Crystal & Symmetry & Functional & Remark & Result \\
\hline
VCrFe$_4$ & F$\bar{4}$3m & WC & doubtful & magnetization M 1.51 μ_B/atom \\
C$_{16}$H$_{11}$BrO & P2$_1$/c & DD-PBE0+SOC & - & calculated bandgap 3.74 eV \\